Computed values

crystal & space group & system & method & result \\
\hline
orthorhombic Y4BSeS2 & Imma, No. 74 & Imma-ordered, unlike-pair fraction 62% & HSE06 & calculated electronic band gap 0.00 eV \\
monoclinic ZrTaSn2S8 & P2/m, No. 10 & - & r2SCAN+D3(BJ) & formation enthalpy -1.02 eV/atom \\